DFT results

Q: What does SOGGA11 give for SrV2PdS8 [P-3] (remark: doubtful)?
A: The relative permittivity ε_r (electronic contribution, averaged over directions) is 15.41 and the isotropically averaged refractive index n(λ → ∞) is 3.926.

Q: What does r2SCAN+D3(BJ) give for Ca₂H₃Cl [P-3m1, trigonal]?
A: The relative permittivity ε_r (electronic contribution, averaged over directions) is 4.248, the isotropically averaged refractive index n(λ → ∞) is 2.061 and the extraordinary minus ordinary refractive index is -0.165.

Task: estimate the r2SCAN meta-GGA result for triclinic bismuth tantalate.
Answer: relative permittivity ε_r (electronic contribution, averaged over directions) 5.578 and isotropically averaged refractive index n(λ → ∞) 2.362

Q: What does DFT (PBEsol) give for CsAgC₂ [P4₂/mmc, tetragonal]?
A: The relative permittivity ε_r (electronic contribution, averaged over directions) is 3.356, the isotropically averaged refractive index n(λ → ∞) is 1.832 and the extraordinary minus ordinary refractive index is -0.220.

Q: What does r2SCAN+D3(BJ) give for RbLi₂BiBr₃Cl₃ [P1, triclinic] (+1% (100) biaxial strain, out-of-plane dimension fixed)?
A: The relative permittivity ε_r (electronic contribution, averaged over directions) is 2.888 and the isotropically averaged refractive index n(λ → ∞) is 1.700.

Q: What does r2SCAN+D4 give for Zn₄S₃Te [I-42m, tetragonal]?
A: The relative permittivity ε_r (electronic contribution, averaged over directions) is 6.096, the isotropically averaged refractive index n(λ → ∞) is 2.469 and the extraordinary minus ordinary refractive index is 0.010.

Task: estimate the DFT (PBEsol) result for SrCoO₆Br [P312, trigonal] (remark: doubtful).
Answer: relative permittivity ε_r (electronic contribution, averaged over directions) 7.992 and isotropically averaged refractive index n(λ → ∞) 2.827

Q: What does AM05 give for Na₂ZrF₆ (disodium hexafluorozirconate) [P-31m, trigonal]?
A: The relative permittivity ε_r (electronic contribution, averaged over directions) is 2.100, the isotropically averaged refractive index n(λ → ∞) is 1.449 and the extraordinary minus ordinary refractive index is 0.007.

Q: What does DFT (PBEsol) give for BaCa₂Br₆ [P-31m, trigonal]?
A: The relative permittivity ε_r (electronic contribution, averaged over directions) is 3.162, the isotropically averaged refractive index n(λ → ∞) is 1.778 and the extraordinary minus ordinary refractive index is -0.020.

Q: What does DFT (PBEsol) give for Sr₂TiPtO₆ [I4/m, tetragonal] (remark: doubtful)?
A: The relative permittivity ε_r (electronic contribution, averaged over directions) is 7.170 and the isotropically averaged refractive index n(λ → ∞) is 2.678.

Q: What does r2SCAN meta-GGA give for Ba₂Ga₄SeS₃Te₄ [Pm, monoclinic]?
A: The relative permittivity ε_r (electronic contribution, averaged over directions) is 5.938 and the isotropically averaged refractive index n(λ → ∞) is 2.437.

Task: estimate the HLE16 result for NaCaAs [F-43m, cubic].
Answer: relative permittivity ε_r (electronic contribution, averaged over directions) 5.248, isotropically averaged refractive index n(λ → ∞) 2.291 and extraordinary minus ordinary refractive index 0.000

Task: estimate the HLE16 result for LiCa4B3N6 [Im-3m] (on the lattice of LiSr4B3N6).
Answer: relative permittivity ε_r (electronic contribution, averaged over directions) 3.701, isotropically averaged refractive index n(λ → ∞) 1.924 and extraordinary minus ordinary refractive index 0.000

Task: estimate the HLE16 result for AsSAt [P2₁/m, monoclinic].
Answer: relative permittivity ε_r (electronic contribution, averaged over directions) 8.847 and isotropically averaged refractive index n(λ → ∞) 2.974

Q: What does DFT (PBEsol) give for RbLi2BiBr6 [R-3]?
A: The relative permittivity ε_r (electronic contribution, averaged over directions) is 3.365, the isotropically averaged refractive index n(λ → ∞) is 1.835 and the extraordinary minus ordinary refractive index is -0.255.

Task: estimate the DFT (PBEsol) result for Cs₄Si₂AsP₃ [Cm, monoclinic].
Answer: relative permittivity ε_r (electronic contribution, averaged over directions) 5.992 and isotropically averaged refractive index n(λ → ∞) 2.448